Computed values

1. tetragonal Pt₄Au₅ (space group I4/mmm): r2SCAN, from the optical spectrum plasma frequency of the conduction electrons 6.19 eV
2. Nb5Rh (space group Cmmm): r2SCAN, from the optical spectrum plasma frequency of the conduction electrons 5.79 eV
3. Zr3P (space group P42/n): r2SCAN, from the optical spectrum plasma frequency of the conduction electrons 1.54 eV
4. tetragonal AgMg₃Se₄ (space group I4̄2m): r2SCAN+rVV10, from the optical spectrum plasma frequency of the conduction electrons 1.92 eV
5. monoclinic Zr₂NiP (space group P2₁/m): r2SCAN, from the optical spectrum plasma frequency of the conduction electrons 3.11 eV
6. rhombohedral NiCu₆Zn₁₂ (space group R3̄): r2SCAN+rVV10, from the optical spectrum plasma frequency of the conduction electrons 5.77 eV
7. hexagonal TaV₂W₂Si₁₀ (space group P6₂22): r2SCAN, from the optical spectrum plasma frequency of the conduction electrons 1.86 eV
8. hexagonal Ti₃AsN₂ (space group P6₃/mmc): r2SCAN, from the optical spectrum plasma frequency of the conduction electrons 4.52 eV
9. monoclinic TiTa (space group P2₁/m): r2SCAN, from the optical spectrum plasma frequency of the conduction electrons 3.12 eV
10. tetragonal Zr₄TaN₄ (space group I4/m): r2SCAN+rVV10, from the optical spectrum plasma frequency of the conduction electrons 3.55 eV
11. orthorhombic NbMo₅ (space group Cmmm): r2SCAN, from the optical spectrum plasma frequency of the conduction electrons 7.53 eV
12. monoclinic Ti₄Zn₂O (space group C2/m), wavelength: 555, thickness: 200: PBEsol, from the optical spectrum plasma frequency of the conduction electrons 3.18 eV
13. D023-ZrGa3 (space group I4/mmm), wavelength: 1550, thickness: 10: r2SCAN, from the optical spectrum plasma frequency of the conduction electrons 5.06 eV
14. hexagonal CaCdPb (space group P6̄2m): r2SCAN, from the optical spectrum plasma frequency of the conduction electrons 2.10 eV
15. orthorhombic VAl (space group Cmmm): r2SCAN, from the optical spectrum plasma frequency of the conduction electrons 3.23 eV
16. La10C4I15 (space group P-1): r2SCAN+rVV10, from the optical spectrum plasma frequency of the conduction electrons 0.77 eV